First-principles data

low-density a-InGaZnO4 model with ρ = 5.53 g·cm⁻³, O atom (bonded to 2 In and 2 Zn; 2.71 Å from the defect) at interstitial H (charge -1; as H on metal; nearest metals Ga at 1.6 Å, In at 2.5 Å, In at 2.5 Å, Zn at 2.6 Å and Ga at 2.6 Å) by DFT-r2SCAN (remark: not checked against measurements; a learned potential made the glass; usually not the lowest form at this charge; without the cell's charged background, about 0.2 eV higher per unit of positive charge; with the core hole its sign may differ) → initial-state O 1s binding-energy shift (relative to its element's mean in the defect-free film) 0.14 eV, initial-state O 1s binding-energy shift (relative to the same atom without the defect) 0.13 eV
amorphous indium gallium zinc oxide with an atomic ratio of In:Ga:Zn = 4:2:3, O atom (bonded to 1 In and 3 Zn; 3.74 Å from the defect) at interstitial H (charge -1; as H on metal; nearest metals In at 1.8 Å, Ga at 2.3 Å, Ga at 2.7 Å, Zn at 2.8 Å and Zn at 3.0 Å) by DFT-r2SCAN (remark: not checked against measurements; a learned potential made the glass; usually not the lowest form at this charge; without the cell's charged background, about 0.2 eV higher per unit of positive charge; with the core hole its sign may differ) → initial-state O 1s binding-energy shift (relative to its element's mean in the defect-free film) -0.12 eV, initial-state O 1s binding-energy shift (relative to the same atom without the defect) 0.16 eV